DFT results

silver mercury lead telluride (Ag2HgPbTe4) (space group I-42m, No. 121) by LDA → ΔEf -0.05 eV atom⁻¹
Be4CdSSe4 (space group Imm2, No. 44) by r2SCAN → ΔEf -0.90 eV atom⁻¹
ScZrS (space group P4/nmm) by HSE06 → ΔEf -1.30 eV atom⁻¹
cesium aluminum telluride (CsAlTe2) (space group C2/c, No. 15) by r2SCAN → ΔEf -1.02 eV atom⁻¹
W4Si3C (space group Fmm2, No. 42) by AM05 (remark: doubtful: it includes the strain energy of another functional's geometry) → ΔEf 0.10 eV atom⁻¹
mercury phosphide (HgP2) (space group Pna21, No. 33) by r2SCAN → ΔEf 0.00 eV atom⁻¹
Ni3Sb (space group I4/mmm) by PBEsol → ΔEf -0.16 eV atom⁻¹ [lab value: Ni3Sb (δ, Pmmn): formation enthalpy = -75.3 kJ/mol]
Sc-Zn-Al compound Sc2ZnAl (space group Pmma, No. 51) by PBEsol → ΔEf -0.43 eV atom⁻¹
Ga3AlN2Sb2 (space group R3m) by PBEsol → ΔEf 0.11 eV atom⁻¹
CaSb2S3O (space group Cm, No. 8) by r²SCAN+D3(BJ)-ATM (remark: doubtful: it includes the strain energy of another functional's geometry) → ΔEf -1.14 eV atom⁻¹
Lu2VAsO8 (space group I-4m2, No. 119) by mBEEF → ΔEf -2.93 eV atom⁻¹
NaHTe (space group P21/m, No. 11) by PBEsol → ΔEf -0.37 eV atom⁻¹
Ru-Co-Ni compound Ru4CoNi5 (space group P2/m, No. 10) by MACE-MPA-0 (machine-learned potential) → ΔEf 0.14 eV atom⁻¹
Ca2SbBr (space group R-3m, No. 166) by PET-OMAD-S (machine-learned potential) → ΔEf -1.44 eV atom⁻¹
indium bismuthide (space group P4/nmm, No. 129) by PBEsol (remark: doubtful: it relaxed to a cell whose proportions differ from the given one's by over 8%) → ΔEf -0.01 eV atom⁻¹
Li2YO6I (space group R-3, No. 148) by PBEsol → ΔEf -1.86 eV atom⁻¹
ZnIr2Sn2 (space group P-3m1) by r²SCAN+D3(BJ)-ATM → ΔEf -0.25 eV atom⁻¹
titanium niobium carbide (TiNbC2) (space group P-6m2, No. 187) by PBEsol → ΔEf -0.56 eV atom⁻¹
ordered LiCaBr0.5Cl2.5 (space group P1, No. 1) by PBEsol → ΔEf -2.18 eV atom⁻¹
Rb2CaBr2I2 (space group I4/mmm) by HSE06 → ΔEf -1.96 eV atom⁻¹
In2Al5As6P (space group R3m, No. 160) by PET-OMAD-S (machine-learned potential) → ΔEf -0.36 eV atom⁻¹
ordered WNi3Mg0.5Zn1.5 (space group I4mm, No. 107) by MS-B86bl → ΔEf -0.14 eV atom⁻¹
Rb2HgSiSe4 (space group I-42m, No. 121) by PET-OMat-S (machine-learned potential) → ΔEf -0.75 eV atom⁻¹
strontium palladium gold nitride (Sr2PdAuN) (space group P4/mmm, No. 123) by HSE06 → ΔEf -0.41 eV atom⁻¹